{"compound": "KLiAgBr3", "space_group": "P21/m", "method": "r2SCAN+rVV10", "mean atomic volume [Å3/atom]": 27.1}
{"compound": "Y2CuAuSn2", "space_group": "Pm", "method": "r2SCAN meta-GGA", "mean atomic volume [Å3/atom]": 23.8}
{"compound": "Ba8Sb3PI4", "space_group": "R-3m", "method": "r2SCAN+rVV10", "mean atomic volume [Å3/atom]": 43.9}
{"compound": "Na3Cr2SbS6", "space_group": "C2/m", "method": "r2SCAN meta-GGA", "mean atomic volume [Å3/atom]": 19.5}
{"compound": "Au6Zn", "space_group": "P4/mmm", "method": "r2SCAN meta-GGA", "mean atomic volume [Å3/atom]": 18.4}
{"compound": "Sr2ZnHfSe5", "space_group": "Cmc21", "method": "r2SCAN+rVV10", "mean atomic volume [Å3/atom]": 25.4}
{"compound": "CaPbGeBr6", "space_group": "P-31c", "method": "r2SCAN+rVV10", "mean atomic volume [Å3/atom]": 32.5}
{"compound": "KTiHF6", "space_group": "P1", "method": "r2SCAN meta-GGA", "mean atomic volume [Å3/atom]": 14.4}
{"compound": "AuNb8Se20", "space_group": "C2/m", "method": "r2SCAN+rVV10", "mean atomic volume [Å3/atom]": 22.7}
{"compound": "Sc5Sn2", "space_group": "C2/c", "method": "r2SCAN meta-GGA", "mean atomic volume [Å3/atom]": 23.3}
{"compound": "CsNaMnSe3", "space_group": "P21/m", "method": "r2SCAN+rVV10", "mean atomic volume [Å3/atom]": 28.6}
{"compound": "Ta2RhSe6", "space_group": "C2/m", "method": "r2SCAN+rVV10", "mean atomic volume [Å3/atom]": 21.9}